First-principles data

We ran r2SCAN+D3(BJ) on a neutral missing gallium atom (V(Ga)) (site 2 of 3) in Ga3InTe2S2 (P3m1) (periodic cell with 32 atoms) (remark: doubtful: the moment doesn't fit the electron count, so bands are partly filled on this k-mesh) and found that its total magnetization of the cell is 0.583 Bohr magnetons and its maximum atom-resolved spin moment is 0.056 Bohr magnetons. We ran AM05 on a neutral Mo-on-S antisite in a sheet of MoS2 (36-atom cell) and found that its total magnetization of the cell is 2 Bohr magnetons and its maximum atom-resolved spin moment is 1.783 Bohr magnetons.